Crystal	System	Method	Bader net atomic charge of the reacting Cu at the saddle point [e]	Bader net atomic charge of the reacting C at the saddle point [e]	Bader net atomic charge of the reacting H at the saddle point [e]
bare Cu(111)	reaction phenol → C6H5O* + H* (by C-H scission), 0.88 nm² cell	r²SCAN+rVV10	0.17	-0.19	-0.09